formula & space group & system & theory & remark & result \\
\hline
unsupported 6-cation-layer HfO$_{2}$ (001) slab cleaved from the monoclinic P21/c phase & - & 2×1 in-plane supercell, bare slab, 2 Al replacing Hf plus 1 O vacancy in a 53 Å² cell, dopants in the topmost cation layer & r²SCAN+rVV10 & not checked against measurements & mean change on doping in the bond vectors of cation layer 1 (counted from the face near the dopants) 0.68 Å; mean change on doping in the bond vectors of cation layer 2 (counted from the face near the dopants) 0.15 Å; mean change on doping in the bond vectors of cation layer 3 (counted from the face near the dopants) 0.05 Å; mean change on doping in the bond vectors of cation layer 4 (counted from the face near the dopants) 0.02 Å; mean change on doping in the bond vectors of cation layer 5 (counted from the face near the dopants) 0.01 Å; mean change on doping in the bond vectors of cation layer 6 (counted from the face near the dopants) 0.00 Å \\
a-Al$_{2}$O$_{3}$ (7.2 F/nm²) & - & etch step *AlF2 + *O + HF(g) + HF(g) → *AlF2-F + *O-H + HF(g) (HF splitting its H-F bond over AlF2 and O, with a second HF as the proton's relay), starting site geometry: one Al bound to F (1.65 Å), F (1.72 Å), O (1.79 Å) and O (1.82 Å), cell area: 1.11 nm² & rev-vdW-DF2//r²SCAN+rVV10 & not checked against measurements; one patch of a glass that a learned potential made; one site of one small amorphous model; the surface is metastable, as it has a lower form & co-adsorption energy of both molecules before reaction (negative if bound) -1.79 eV; reaction energy (from the separated reactants to the separated products) -0.37 eV; reaction energy (from the separated reactants to the adsorbed products, before desorption) -1.09 eV \\
free-standing HfO$_{2}$ slab (parent phase: polar orthorhombic Pca21, orientation: (101), cation layers: 8) & - & P ∥ c, 3 HCl(ads) per face, 36 Å² cell & r²SCAN+rVV10 & not checked against measurements; it may have no barrier to the lower form; only metastable & mean bond length of H2O bound to 1 cation (at the polarization's positive face) 2.16 Å; mean Bader charge of H2O bound to 1 cation (at the polarization's positive face) 0.05 e \\
gas-phase dissociative electron attachment e⁻ + ScH(NEtMe)2 → Sc(NEtMe)2⁻ + H & - & - & r²SCAN-D4//ωB97X-D3(BJ) & not checked against measurements & thermochemical threshold energy at 0 K 2.55 eV \\
first transition structure for aqueous HF$_{2}$⁻ scission of the Si-Si bond of the silicon cluster model SiH$_{2}$(SiH$_{3}$)-SiH$_{3}$ & - & 1 further explicit water, etchant at 1 mol/L, associative path; at this point: Si-F forms & B3LYP-D4/C-PCM & - & Si-Si distance (bond to the leaving group) 2.339 Å; magnitude of the imaginary frequency 92 cm-1; Si-F distance (forming bond) 2.192 Å; angle between the forming bond and the bond to the leaving group 86 degrees \\
TiN(111), with a full layer of O in the places of the next N & - & one impact of a neutral 25 eV Ar atom, normal incidence, impact parameter 0.46 Å to O (0.9 Å above the top) and 1.34 Å to Ti (at the top), slab at 0 K & r²SCAN molecular dynamics & one trajectory, not a mean & greatest recoil energy of any of the slab's O atoms 9.35 eV \\
amorphous In-Zn oxide (In:Zn = 1:5) & - & Zn atom (bonded to 4 O; 3.23 Å from the defect) at an O vacancy holding one H (charge -1; as H on metal; the missing O was bonded to 1 In and 3 Zn; nearest metals Zn at 1.6 Å, Zn at 1.9 Å, In at 2.1 Å, Zn at 2.5 Å and Zn at 3.1 Å) & LAK on r²SCAN geometries & such values missed their lab check; a learned potential made the glass; it may ionize in a larger cell; metals trap two of the electrons, and in HSE06 such forms are almost never as stable as charge +1 & quadrupole coupling C_Q of ⁶⁷Zn -16.1 MHz \\
(CH₃)₂NNH₂* → N(CH₃)₂* + NH₂* on rhodium(111) with a preadsorbed acac layer of 1.9 acac per nm² & - & 1.57 nm² cell, acac: acetylacetonate & harmonic transition-state theory on RPBE//rev-vdW-DF2 & may be too fast, as any rise to the separated fragments isn't counted & log10 of the forward rate constant in s⁻¹ (200 °C) 10.4; log10 of the forward rate constant in s⁻¹ (300 °C) 11.3; log10 of the forward rate constant in s⁻¹ (400 °C) 11.9 \\
lone H ad-atom directly on InAs(110), with no layer in between & - & - & transition-state theory on PBEsol with r²SCAN+rVV10's prefactor & the same calculation in r2SCAN+rVV10 missed its lab check on barriers & rate per path of hopping in the second easiest direction (25 °C) 0.0066 s⁻¹; rate per path of hopping in the second easiest direction (100 °C) 8.2 s⁻¹; rate per path of hopping in the second easiest direction (250 °C) 30000 s⁻¹; rate per path of hopping in the second easiest direction (400 °C) 3e+06 s⁻¹ \\
ordered Mg$_{0.75}$Cd$_{0.25}$Te & P$\bar{4}$3m & Sn$_\text{Cd}$ defect, ordered alloy & G0W0 from r²SCAN + r²SCAN+rVV10 relaxation energies & spin-orbit coupling matters here, and is left out; the host's gap may be too narrow; not converged with the cell's size; not checked against measurements & transition level above valence band (+2/+1) 1.06 eV; transition level above valence band (+1/0) 1.48 eV \\
short-circuited W(110)/HfO$_{2}$(001)/W(110) capacitor with a polar Pca2_1 film & - & 8 cation planes thick, bcc W strained to fit the film, abrupt single-domain model, polarization counted from cubic fluorite, with 1/2 O added and 1/2 H added for each outermost cation at its top interface, polarized away from the top interface, at the interface that the polarization points toward & r²SCAN+rVV10 & not checked against measurements & areal density of contacts from the film's O to the electrode's W 8.9 per nm²; shortest length of contacts from the film's O to the electrode's W 2.02 Å; mean length of contacts from the film's O to the electrode's W 2.10 Å; areal density of contacts from the film's Hf to the electrode's W 30.6 per nm²; shortest length of contacts from the film's Hf to the electrode's W 2.82 Å; mean length of contacts from the film's Hf to the electrode's W 3.28 Å \\
α-cristobalite SiO$_{2}$(101) with 4.9 Q3 silanols (single Si-OH) per nm² & - & reaction O-AlMe2* + O3 → O-AlMe(OOOMe)* (oxidant's insertion; following O-H* + AlMe3 → O-AlMe2* + CH4; the grafted Al is bonded to one O and one OH of the surface), 1.63 nm² surface cell & HSE06-D3(BJ)//r²SCAN+rVV10 & not checked against measurements & reaction energy (from the separated reactants to the product) -3.22 eV; reaction energy (from the separated reactants to the product, at the best site found) -3.69 eV \\
ZrSiO$_{4}$ with an amorphous structure & - & one H2 molecule, most stable site in a single supercell, center 2.55 Å from the nearest unperturbed host atom, shortest guest–host distance d(H–O) = 2.43 Å & r²SCAN on r²SCAN+rVV10 geometries & not checked against measurements; a learned potential made the glass & solution energy (from the free gas, negative if bound) 0.03 eV \\
amorphous oxide with a metal composition of In:Ga:Zn = 1:4:1 & - & O atom (bonded to 2 Ga and 1 Zn at 1.84 to 2.08 Å), pristine structure from quench run 4 & r²SCAN with semicore states & such values missed their lab check; a learned potential made the glass & quadrupole coupling C_Q of ¹⁷O 5.17 MHz \\
bare β-Si3N4(0001) & - & F atom (bonded to Si of the surface; F-surface Si 1.58 Å; one of 2 alike) of the adsorbed product of the step WF5* → WF4* + F* (earlier: WF6 dissociates at its bond to F), coverage 0.67 per nm² & HSE06 ΔSCF on r²SCAN+rVV10 geometries & not checked against measurements; the surface is metastable, as it has a lower form; the product may have lower forms & core-level F 1s binding-energy shift (relative to F bonded to W in gaseous WF6) -1.95 eV \\
zinc blende indium phosphide & - & O$_\text{P}$-O$_\text{P}$, charge 0, C2v symmetry, local vibrational mode: the 4th highest of 5, shared by the defect's O and O & DFT (r2SCAN) & - & harmonic wavenumber 366 cm-1; harmonic wavenumber (¹⁸O in place of ¹⁶O at both of the defect's O) 348 cm-1 \\
gaseous SbH2(OSiMe3) & - & name: dihydrido(trimethylsiloxo)antimony & binary-encounter-Bethe (BEB) theory on Hartree-Fock orbitals with an ωB97M-V threshold & this method missed its lab check & peak total electron-impact ionization cross section 17.9 Å² \\
monoclinic gallium(III) oxide & - & Ca$_\text{Ga}$-V$_\text{O}$, charge +3, spin 1, on the Ga site with 4 O at a mean 1.84 Å and the O site with 3 Ga at a mean 1.91 Å, about C1 symmetry, nucleus: Ca with 5 O at 2.09 to 2.50 Å, part of the defect, 2.37 Å from the atom with the most spin & r²SCAN on HSE06 geometries & - & quadrupole coupling eQVzz/h of ⁴³Ca 2.59 MHz; net spin on the atom (in its Voronoi cell) -0.009 electrons \\
Ru & P63/mmc & Cu-H pair (Cu on Ru's site and interstitial H), 96-site supercell & DFT (r2SCAN) & not checked against measurements; only an order of magnitude, with no vibrational entropy & log10 of the equilibrium pairing constant (the pairs' concentration over the product of the lone atoms', all per host atom, in dilute solution at 100 °C) 1.8; log10 of the equilibrium pairing constant (the pairs' concentration over the product of the lone atoms', all per host atom, in dilute solution at 400 °C) 1.5 \\
NH$_{2}$/H-terminated GaN(10$\bar{1}$0) (one NH$_{2}$ on each top-layer Ga, one H on each top-layer N) & - & S atom (in SH; bonded to H, and to Ga of the surface; accepting 2 H bonds from N, donating an H bond to N) of the adsorbed product of the step NH2* + H2S → SH* + NH3, θ = 1.01 nm⁻² & r²SCAN ΔSCF on r²SCAN+rVV10 geometries & its lab check passed, but had no case like this; the product may have lower forms & core-level S 2p3/2 binding energy (from the vacuum level of the adsorbate-free surface, calibrated to one measured line) 166.12 eV \\
bulk fcc Cu without defects & - & tension normal to (55$\bar{1}$) at 0 K, lateral lattice fixed, no shear, smallest cell so no slip is possible, tensile stress positive & RPBE & - & normal stress (at 31.5% strain) 16.6 GPa; normal stress (at 33% strain) 16.6 GPa; normal stress (at 36% strain) 16.5 GPa; normal stress (at 39% strain) 16.3 GPa \\
bixbyite indium(III) oxide & - & C$_\text{O}$-Ti$_\text{In}$, charge +2, C1 symmetry, local vibrational mode: the 2nd highest of 2, mainly a stretch of Ti-C & DFT (r2SCAN) & - & share of the mode's kinetic energy (on the defect's C) 0.71; share of the mode's kinetic energy (on a Ti 2.00 Å from the defect's C) 0.15; share of the mode's kinetic energy (on an O 1.39 Å from the defect's C) 0.04; angle of the motion from a ⟨100⟩ direction (for the defect's C) 2 degrees \\
iridium & Fm$\bar{3}$m & random substitution of iridium by sulfur, N$_{defects}$/N$_{sites}$ = 5.8/100 & r²SCAN on PBEsol geometries & not fully relaxed & density of states at the Fermi level 0.85 states/(eV atom) \\
gaseous SeBr3 & - & name: selenium tribromide & binary-encounter-Bethe (BEB) theory on G0W0 levels//ωB97X-D3(BJ) & not checked against measurements & total electron-impact ionization cross section at 70 eV 17.4 Å²; total electron-impact ionization cross section at 100 eV 16.1 Å²; total electron-impact ionization cross section at 200 eV 11.8 Å²; total electron-impact ionization cross section at 500 eV 6.55 Å²; total electron-impact ionization cross section at 1000 eV 3.87 Å² \\